Calculated properties

We ran r2SCAN meta-GGA on La₂ThO₅ [R3̄m, no. 166] and found that its average surface energy γ_avg of the Wulff particle is 0.83 J/m^2, its area fraction of the dominant facet family in the Wulff shape is 82 %, its equilibrium morphology flatness is 1, its elongation of the Wulff shape is 1.01, its sphericity (Wulff construction) is 0.85 and its E_f of a 5 nm nanoparticle is -3.755 eV/atom.
When LiMgScTe₃ [P6₃22, no. 182] is calculated with r²SCAN+rVV10, the average surface energy γ_avg of the Wulff particle is 0.63 J/m^2, the area fraction of the dominant facet family in the Wulff shape is 33 %, the equilibrium morphology flatness is 1, the elongation of the Wulff shape is 1.03, the sphericity (Wulff construction) is 0.97 and the E_f of a 5 nm nanoparticle is -1.107 eV/atom.
When CsPr₃Ru₆Ir₂Si₆As₂ [P4̄m2, no. 115] is calculated with r2SCAN meta-GGA, the average surface energy γ_avg of the Wulff particle is 0.74 J/m^2, the area fraction of the dominant facet family in the Wulff shape is 71 %, the equilibrium morphology flatness is 4.95, the elongation of the Wulff shape is 1, the sphericity (Wulff construction) is 0.63 and the E_f of a 5 nm nanoparticle is -0.694 eV/atom.
We ran r2SCAN meta-GGA on Zr₃Zn₃N [Fd3̄m, no. 227] and found that its average surface energy γ_avg of the Wulff particle is 1.89 J/m^2, its equilibrium morphology flatness is 1, its elongation of the Wulff shape is 1, its sphericity (Wulff construction) is 0.98 and its E_f of a 5 nm nanoparticle is -0.621 eV/atom.
When CsSrRuIr₃Si₂As₂ [Pmm2, no. 25] is calculated with r2SCAN meta-GGA, the average surface energy γ_avg of the Wulff particle is 0.68 J/m^2, the area fraction of the dominant facet family in the Wulff shape is 58 %, the equilibrium morphology flatness is 3.42, the elongation of the Wulff shape is 1, the sphericity (Wulff construction) is 0.74 and the E_f of a 5 nm nanoparticle is -0.585 eV/atom.
When Lu₂TaSnC₂ [P6₃/mmc, no. 194] is calculated with r2SCAN meta-GGA, the average surface energy γ_avg of the Wulff particle is 1.64 J/m^2, the area fraction of the dominant facet family in the Wulff shape is 43 %, the equilibrium morphology flatness is 1, the elongation of the Wulff shape is 1.21, the sphericity (Wulff construction) is 0.92 and the E_f of a 5 nm nanoparticle is -0.546 eV/atom.
We ran r2SCAN meta-GGA on Cu₃In [Pm3̄m, no. 221] and found that its average surface energy γ_avg of the Wulff particle is 1.06 J/m^2, its area fraction of the dominant facet family in the Wulff shape is 61 %, its equilibrium morphology flatness is 1, its elongation of the Wulff shape is 1, its sphericity (Wulff construction) is 0.93 and its E_f of a 5 nm nanoparticle is 0.138 eV/atom.
We ran r2SCAN meta-GGA on Ac₅Si₄ [Pnma, no. 62] and found that its average surface energy γ_avg of the Wulff particle is 0.83 J/m^2, its area fraction of the dominant facet family in the Wulff shape is 21 %, its equilibrium morphology flatness is 1.07, its elongation of the Wulff shape is 1.06 and its E_f of a 5 nm nanoparticle is -0.431 eV/atom.
We ran r2SCAN meta-GGA on La₄AcNi₂Pd₂In [P2/m, no. 10] (remark: with most of the surface rearranged) and found that its average surface energy γ_avg of the Wulff particle is 0.82 J/m^2, its area fraction of the dominant facet family in the Wulff shape is 36 %, its equilibrium morphology flatness is 1.12, its elongation of the Wulff shape is 1.05, its sphericity (Wulff construction) is 0.93 and its E_f of a 5 nm nanoparticle is -0.368 eV/atom.
We ran r2SCAN meta-GGA on LaCu9Cd2 [P63/mmc] and found that its average surface energy γ_avg of the Wulff particle is 1.30 J/m^2, its area fraction of the dominant facet family in the Wulff shape is 32 %, its equilibrium morphology flatness is 1, its elongation of the Wulff shape is 1.04, its sphericity (Wulff construction) is 0.97 and its E_f of a 5 nm nanoparticle is 0.041 eV/atom.
We ran r²SCAN+D4 on Bi2O2Se [I4/mmm] and found that its average surface energy γ_avg of the Wulff particle is 0.62 J/m^2, its area fraction of the dominant facet family in the Wulff shape is 31 %, its equilibrium morphology flatness is 1.06, its elongation of the Wulff shape is 1, its sphericity (Wulff construction) is 0.97 and its E_f of a 5 nm nanoparticle is -1.010 eV/atom.
When LiZr₃₀Ge₈N₁₀Te₄ [P2/m, no. 10] is calculated with r2SCAN meta-GGA, the average surface energy γ_avg of the Wulff particle is 0.39 J/m^2, the area fraction of the dominant facet family in the Wulff shape is 85 %, the equilibrium morphology flatness is 10.52, the elongation of the Wulff shape is 1.01 and the sphericity (Wulff construction) is 0.43.
When CeTh₂C₆ [C2/c, no. 15] is calculated with r2SCAN meta-GGA, the average surface energy γ_avg of the Wulff particle is 0.96 J/m^2, the area fraction of the dominant facet family in the Wulff shape is 63 %, the equilibrium morphology flatness is 1.13, the elongation of the Wulff shape is 1.03, the sphericity (Wulff construction) is 0.81 and the E_f of a 5 nm nanoparticle is -0.225 eV/atom.
We ran r²SCAN+D4 on GeTe₂ [P2₁/c, no. 14] and found that its average surface energy γ_avg of the Wulff particle is 0.22 J/m^2, its area fraction of the dominant facet family in the Wulff shape is 46 %, its equilibrium morphology flatness is 2, its elongation of the Wulff shape is 1.32, its sphericity (Wulff construction) is 0.81 and its E_f of a 5 nm nanoparticle is 0.044 eV/atom.
We ran r2SCAN meta-GGA on NaLi₂Sc₅Co₄ [P4/mmm, no. 123] and found that its average surface energy γ_avg of the Wulff particle is 0.64 J/m^2, its area fraction of the dominant facet family in the Wulff shape is 66 %, its equilibrium morphology flatness is 3.65, its elongation of the Wulff shape is 1, its sphericity (Wulff construction) is 0.69 and its E_f of a 5 nm nanoparticle is -0.052 eV/atom.
When Pd₁₅Se₂ [P4̄m2, no. 115] is calculated with r²SCAN+rVV10 (remark: with most of the surface rearranged), the average surface energy γ_avg of the Wulff particle is 1.04 J/m^2, the area fraction of the dominant facet family in the Wulff shape is 50 %, the equilibrium morphology flatness is 2.55, the elongation of the Wulff shape is 1, the sphericity (Wulff construction) is 0.81 and the E_f of a 5 nm nanoparticle is 0.099 eV/atom.
When Th₁₃O₁₄Te₁₂ [I4/mmm, no. 139] (face: (1 1 14)) is calculated with r²SCAN+rVV10, the average surface energy γ_avg of the Wulff particle is 0.56 J/m^2, the area fraction of the dominant facet family in the Wulff shape is 66 %, the equilibrium morphology flatness is 4.17, the elongation of the Wulff shape is 1, the sphericity (Wulff construction) is 0.67 and the E_f of a 5 nm nanoparticle is -2.897 eV/atom.
We ran r2SCAN meta-GGA on Zr₂Ti₂N₃ [C2/m, no. 12] and found that its average surface energy γ_avg of the Wulff particle is 1.74 J/m^2, its area fraction of the dominant facet family in the Wulff shape is 67 %, its equilibrium morphology flatness is 1.02, its elongation of the Wulff shape is 1.11, its sphericity (Wulff construction) is 0.83 and its E_f of a 5 nm nanoparticle is -1.567 eV/atom.
We ran r²SCAN+rVV10 on La₂₁As₁₆Te₈ [P3̄m1, no. 164] (remark: with most of the surface rearranged) and found that its average surface energy γ_avg of the Wulff particle is 0.57 J/m^2, its area fraction of the dominant facet family in the Wulff shape is 74 %, its equilibrium morphology flatness is 1.56, its elongation of the Wulff shape is 1, its sphericity (Wulff construction) is 0.82 and its E_f of a 5 nm nanoparticle is -1.595 eV/atom.
When Al2(TeO3)3 [P63/m] is calculated with r2SCAN meta-GGA, the average surface energy γ_avg of the Wulff particle is 0.37 J/m^2, the area fraction of the dominant facet family in the Wulff shape is 100 %, the equilibrium morphology flatness is 1.37, the elongation of the Wulff shape is 1, the sphericity (Wulff construction) is 0.85 and the E_f of a 5 nm nanoparticle is -1.813 eV/atom.
In experiments on SiO2 (amorphous), the mean surface energy is 0.26 J/m² (296 K, total surface energy, anhydrous, heat of solution). When pure-silica zeolite RHO (SiO₂) is calculated with r2SCAN meta-GGA (remark: with most of the surface rearranged), the average surface energy γ_avg of the Wulff particle is 1.01 J/m^2, the equilibrium morphology flatness is 1, the elongation of the Wulff shape is 1 and the E_f of a 5 nm nanoparticle is -2.809 eV/atom.
We ran r2SCAN meta-GGA on SnMo₂F₈ [P1̄, no. 2] and found that its average surface energy γ_avg of the Wulff particle is 0.34 J/m^2, its area fraction of the dominant facet family in the Wulff shape is 57 %, its equilibrium morphology flatness is 2.59, its elongation of the Wulff shape is 1.03, its sphericity (Wulff construction) is 0.76 and its E_f of a 5 nm nanoparticle is -2.469 eV/atom.
We ran r2SCAN meta-GGA on LiSb(PO₄)₂ [C2/m, no. 12] and found that its average surface energy γ_avg of the Wulff particle is 0.56 J/m^2, its area fraction of the dominant facet family in the Wulff shape is 41 %, its equilibrium morphology flatness is 2.63, its elongation of the Wulff shape is 1.07, its sphericity (Wulff construction) is 0.75 and its E_f of a 5 nm nanoparticle is -2.058 eV/atom.
We ran r²SCAN+rVV10 on K₆Ba₆In₅AlP₁₂ [P2/c, no. 13] and found that its average surface energy γ_avg of the Wulff particle is 0.54 J/m^2, its area fraction of the dominant facet family in the Wulff shape is 30 %, its equilibrium morphology flatness is 1.22, its elongation of the Wulff shape is 1.14, its sphericity (Wulff construction) is 0.90 and its E_f of a 5 nm nanoparticle is -0.695 eV/atom.